compound & system & method & remark & result \\
\hline
elementary step CF$_3$C(O)O* + * → CF$_3$CO* + O* on Ir(100) & - & rev-vdW-DF2 & not checked against measurements & Δ$_r$E for separately adsorbed species -0.17 eV \\
the reaction Co(tmeda)Cl2* + SiCl3* → Co(tmeda)Cl* + SiCl4* on Co/Si-terminated CoSi2(110) & tmeda: tetramethylethylenediamine & optB88-vdW//rev-vdW-DF2 & this method puts whole depositions too far uphill & Δ$_r$E for separately adsorbed species 0.29 eV \\
the reaction HCOOH* → HCOO* + H* on Ru(0001) precovered with 1.9 (MeCp) per nm² & 1.59 nm² cell & RPBE//rev-vdW-DF2 & not checked against measurements & Δ$_r$E for separately adsorbed species -1.05 eV \\
Langmuir–Hinshelwood step cyclo[CCH(O)CH$_2$CH$_2$CCHCHCH$_2$](a) + O(a) → cyclo[CCH(O)CH$_2$CH$_2$CCHCHCH](a) + OH(a) over Rh(100) & - & RPBE//rev-vdW-DF2 & not checked against measurements & Δ$_r$E for separately adsorbed species -0.41 eV \\
CH$_3$NC(CH$_2$)NCH$_3$(ads) → CH$_3$NC(CH$_2$)NCH$_2$(ads) + H(ads) on Al/Cu-terminated θ-CuAl$_2$(101) & - & rev-vdW-DF2 & not checked against measurements & Δ$_r$E for separately adsorbed species 0.12 eV \\
dissociation of adsorbed HN(CH$_3$)$_2$ into N(CH$_3$)$_2$* and H* on Al-terminated NiAl(100) & - & RPBE//rev-vdW-DF2 & not checked against measurements & Δ$_r$E for separately adsorbed species -0.45 eV \\
amorphous LaAlO3 & reaction Al-O + H2S → Al-SH + H-O of one molecule with one Al-O bond, at one 1.72 Å bond picked as typical, with the attacked Al bonded to 4 O, and the leaving O to 1 Al and 2 La at angles of 127° and 127° to the bond & PBE0-D3(BJ) on r2SCAN+rVV10 geometries & the same calculation in r2SCAN+rVV10 missed its lab check on reaction energies; a learned potential made the glass; other bonds change too; the search is unsure in glasses with a metal; the molecule falls apart with no barrier; the attacked bond doesn't fully break; includes a lasting rearrangement of the glass & E(product) − E(empty glass) − E(free molecule) 1.08 eV \\
surface step Si$_2$H$_6$* + F* → SiH$_3$SiH$_2$* + HF* on Si-terminated tetragonal MoSi$_2$(112) with 14.5 F per nm² already adsorbed & 1.24 nm² cell & rev-vdW-DF2 & not checked against measurements; the surface itself rearranges; the layer rearranges into a lower form than its reference; an adsorbed state may be short-lived; the layer rearranges into a higher form than its reference, and a lower one may exist; the layer has a lower arrangement that the search missed; may include a further rebuilding of the surface & Δ$_r$E for separately adsorbed species 1.28 eV \\
hydroxylated (0001) surface of hexagonal La$_2$O$_3$ with 10.0 OH groups per nm² & reaction O-H* + O-La(iPrCp)2* → (O)2La(iPrCp)* + iPrCpH (later ligand exchange; following O-H* + La(iPrCp)3 → O-La(iPrCp)2* + iPrCpH; the grafted La is bonded to one O and two OH of the surface), 1.20 nm² cell & rev-vdW-DF2//r2SCAN+rVV10 & not checked against measurements & reaction energy with products at infinite separation 1.56 eV; reaction energy to separated products at the most favourable site found 1.50 eV; energy change of reaction up to the adsorbed products 0.69 eV; energy required to desorb the gaseous product 0.87 eV \\
the reaction CH3CH2CH2* → CH3CHCH2* + H* on Al-terminated D023-ZrAl3(110) & - & r2SCAN+rVV10//rev-vdW-DF2 & not checked against measurements & Δ$_r$E for separately adsorbed species 0.14 eV \\
elementary step *CH$_3$CHCH$_2$N(CH$_3$)CH$_3$ → *CH$_3$CHCHN(CH$_3$)CH$_3$ + *H on the Ni/Si-terminated (010) facet of NiSi in the cell setting with b < a < c & - & RPBE//rev-vdW-DF2 & not checked against measurements & Δ$_r$E for separately adsorbed species 0.25 eV \\
otherwise clean AlAs(110) & reaction PH2* → PH* + H* (decomposition of an adsorbed fragment; the group's H moves to a surface Al atom that is two bonds from its site, and its P atom bonds to a surface As atom that is three or more bonds from its site) at two bonded surface atoms (Al-PH2 and As-H), 1.36 nm² cell & RPBE//r2SCAN+rVV10 & not checked against measurements & reaction energy 0.77 eV; reaction energy (to the product, at the best site found) 0.46 eV \\
reaction CO* → C* + O* on Si-terminated HfSi(210) (axes b < c < a) & - & optB88-vdW//rev-vdW-DF2 & not checked against measurements; the surface itself rearranges & Δ$_r$E for separately adsorbed species -1.12 eV \\
otherwise clean In$_{0.5}$Ga$_{0.5}$As(110) surface & reaction H* + H* → H2(g) (recombinative desorption) at two bonded surface atoms (Ga-H and As-H), 1.46 nm² cell & HSE06-D3(BJ)//r2SCAN+rVV10 & not checked against measurements; one random arrangement of the alloy & reaction energy with products at infinite separation 0.13 eV; energy change of reaction up to the adsorbed products 0.02 eV; energy required to desorb the gaseous product 0.11 eV \\
reaction Al(N(CH3)3)* → Al* + N(CH3)3* on Al/Cu-terminated η2-CuAl(001) (axes b < c < a) & - & RPBE//rev-vdW-DF2 & this method puts whole depositions too far uphill & Δ$_r$E for separately adsorbed species 0.10 eV \\
densified amorphous SiO2 & reaction Si-O + HCl → Si-Cl + H-O of one molecule with one Si-O bond, at one 1.63 Å bond picked as typical, with the attacked Si bonded to 4 O, and the leaving O to 2 Si at an angle of 124° to the bond & r2SCAN+rVV10 & this method missed its lab check on reaction energies; the glass is a bond-switching model; the attacked bond doesn't fully break & E(product) − E(empty glass) − E(free molecule) 1.79 eV \\